Computed values

[r2SCAN+rVV10] (010) Co5MoTi6 surface in Cmmm, No. 65, film thickness 18.8 Å: γ_surf = 2.39 J/m²